When the reaction ethanedithiol → C2H5S2* + H* (by S-H scission, on the surface's metal atoms; ethanedithiol = 1,2-ethanedithiol) on clean TiN(100) (lateral cell area: 1.16 nm²) is calculated with rev-vdW-DF2//r²SCAN+rVV10 (remark: r2SCAN+rVV10 missed its lab check on barriers; a structure isn't fully relaxed; its electronic state is in doubt), the activation barrier (from the adsorbed state) is 0.63 eV. We ran r²SCAN+rVV10 on a single Co adatom on free-standing pristine monolayer h-BN under 4% biaxial tensile strain (in its adsorbed configuration) (remark: this method missed its lab check) and found that its distance from the sheet's mid-plane is 1.76 Å. We ran r²SCAN+rVV10//rev-vdW-DF2 on the (210) surface of RuSi (Pm-3m) (outer planes as cut: Si/Ru/Si/Ru at depths of 0.0/0.7/1.3/2.0 Å) (remark: not checked against measurements) and found that its work function is 4.70 eV. When chromium replacing silver at the intrinsic stacking fault on the (111) plane in cubic Ag (metallic silver) (#225) is calculated with r2SCAN, the magnetic moment of Cr (on the site nearest the fault plane) is 4.04 μB and the magnetic moment of Cr (far from the fault) is 4.04 μB. When cyclic CH2CH2CH2CH2CHCH adsorbed on Si-terminated Mo3Si(110) is calculated with rev-vdW-DF2, the zero-point energy change on adsorption is 0.01 eV, the net Bader charge on the adsorbate is 0.00 e, the work function change on adsorption (one adsorbate per 1.35 nm²) is -0.48 eV and the highest harmonic wavenumber of the adsorbate is 3064 cm-1. We ran HSE06 + Boltzmann transport with a constant mean free path on LaPdSb (P63/mmc) (r2SCAN structure) (remark: not checked against measurements; without dispersion, so weakly bound layers or chains may lie too far apart; its Fermi surface is small, so slight doping could change this greatly) and found that its transverse orbital magnetoresistance Δρ/ρ (averaged over three axes, with field times mean free path at 100 T nm) is 2.8 %, its transverse orbital magnetoresistance Δρ/ρ (averaged over three axes, with field times mean free path at 1000 T nm) is 120 %, its longitudinal orbital magnetoresistance Δρ/ρ (averaged over three axes, with field times mean free path at 100 T nm) is 0.52 % and its longitudinal orbital magnetoresistance Δρ/ρ (averaged over three axes, with field times mean free path at 1000 T nm) is 5.6 %. When F loss from SiHFBr⁺ to give SiHBr⁺ in the gas phase is calculated with ωB97M-V//ωB97X-D3(BJ) (remark: not checked against measurements), the dissociation energy at 0 K is 6.14 eV. When an In atom (bonded to 6 O; 2.94 Å from the defect) at interstitial H (charge +1; as a hydroxyl; nearest metals In at 2.9 Å, In at 2.9 Å, In at 2.9 Å, In at 3.1 Å and In at 3.1 Å) in amorphous In2O3 is calculated with HSE06 on r²SCAN geometries (remark: such values missed their lab check, which had only other elements; a learned potential made the glass), the quadrupole coupling C_Q of ¹¹⁵In is -258 MHz. We ran r²SCAN ΔSCF on a random atom in a-InGaZnO (In:Ga:Zn = 4:2:3) (defect-free) (remark: not checked against measurements; a learned potential made the glass) and found that its core-level Zn 2p binding-energy shift (relative to its element's mean in the defect-free film, lowest of 12 sites) is -0.36 eV, its core-level Zn 2p binding-energy shift (relative to its element's mean in the defect-free film, highest of 12 sites) is 0.82 eV and its scatter (1σ) of the core-level Zn 2p binding-energy shift (over 12 sites) is 0.37 eV. When the reaction AlH(dmap)* → AlH* + dmap* on Cu(111) (dmap: 1-dimethylamino-2-propoxide) is calculated with RPBE//rev-vdW-DF2 (remark: the saddle has no imaginary mode on a rigid slab; DFT didn't follow the whole path), the activation barrier from the adsorbed reactant is 2.33 eV. When a C substitutional on O next to a Si substitutional on Hf in monoclinic HfZrO4 (hafnium zirconate) (#7) (ordered alloy, ground-state structure in each charge state) is calculated with DD-r²SCAN (remark: not checked against measurements), the relaxation volume (charge +1, Fermi level at the valence band top) is 3.9 Å³ and the relaxation volume (charge +1, Fermi level at the conduction band bottom) is 6.1 Å³. We ran CCSD(T)//PBE0-D3(BJ) on the gas-phase reaction HfCl4(SMe2) → HfCl4 + Me2S (remark: not checked against measurements) and found that its bond dissociation enthalpy at 298 K is 73.5 kJ/mol. We ran r2SCAN on the 96 O atoms in amorphous InGaZnO4 (cooled at 270 K/ps) (defect-free, quenched sample 5) (remark: not checked against measurements; a learned potential made the glass) and found that its mean initial-state O 1s binding-energy shift (of the 14 bonded to 1 In, 1 Ga and 1 Zn, relative to the mean of all) is -0.13 eV, its mean initial-state O 1s binding-energy shift (of the 6 bonded to 1 In, 1 Ga and 2 Zn, relative to the mean of all) is 0.37 eV and its mean initial-state O 1s binding-energy shift (of the 3 bonded to 1 In and 3 Zn, relative to the mean of all) is -0.07 eV. When CH3CNHCH2(ads) on NiSi(111) with Ni/Si termination is calculated with RPBE//rev-vdW-DF2 (remark: the same calculation in rev-vdW-DF2 missed its lab check), the formation energy (against CH4(g), NH3(g) and H2(g)) is 3.60 eV. When the isolated neutral Y–Tl diatomic system (lowest state found, E(AB) − E(A) − E(B)) is calculated with scalar-relativistic MP2 (remark: not checked against measurements; lacks spin-orbit coupling, which matters here), the interaction energy (1.8 Å apart) is 12.41 eV, the interaction energy (2 Å apart) is 5.526 eV, the interaction energy (2.4 Å apart) is 0.327 eV and the interaction energy (2.6 Å apart) is -0.501 eV. When Rh_6 cluster on the clean GaN(10-10) surface (unreacted with the surface) is calculated with PBEsol (remark: the same calculation in r2SCAN+rVV10 missed its lab check; a larger cell may hold a lower, longer shape; the flat form isn't level), the energy of the heaped or upright form less the flat-lying form is 0.26 eV.